Cs2SrF4 [No. 139] (biaxially strained by -0.5% in the (001) plane) was studied in hybrid DFT (HSE06), where its calculated band gap equals 7.63 eV.
Within hybrid DFT (HSE06), Ge5SnS5Te [No. 156] is found to have a calculated band gap of 0.41 eV.